When Rb2TlAs in Amm2 (on the lattice of Cs2TlAs) is calculated with PBEsol, the shear modulus (VRH average) is 5.80 GPa, the aggregate Young's modulus Y (VRH) is 14.36 GPa, the Poisson's ratio (Hill) is 0.239, the longitudinal acoustic velocity (polycrystalline average) is 1.961 km/s and the aggregate shear-wave velocity V$_S$ is 1.148 km/s.